1. ZrFePdSi2(1 0 0) surface in #119, 3.9-Å-thick slab: PBE+rVV10L (remark: doubtful: it includes the strain energy of another functional's geometry) surface energy 2.15 J m⁻²
2. GaAl2Sb3(11-20) surface in #156, 8.8-Å-thick slab: PBE0@PBE E_vac − E_VBM 5.43 eV
3. NbSiC2 in P63mc: GGA-PBEsol cell volume per atom 12.1 Å³/atom
4. cubic SrTiO3 in Pm-3m, La substituting for Sr, 1 in 8: vdW-DF-cx (remark: doubtful: it includes the strain energy of another functional's geometry) energy of substitution -0.84 eV
5. HfWFe4 in #186: GGA-PBEsol (remark: doubtful) magnetic moment 0.17 μB per atom
6. ordered Sc0.5Ga0.25Al0.25N in #156, neutral N_i defect, periodic cell with 32 atoms: GGA-PBEsol largest displacement magnitude among host-lattice atoms 0.240 Å
7. ordered Ti4CSe0.5S0.5 in #21: PET-MAD-S 1.6 (machine-learned potential) ΔEf -0.59 eV atom⁻¹
8. β-Ti3Au in #223, Cu_Au defect, sublattice concentration 1/8: r²SCAN cell length a 5.076 Å, average distance from the dopant site to its 12 nearest neighbors 2.815 Å, per-atom volume change ΔV/V0 -0.715 %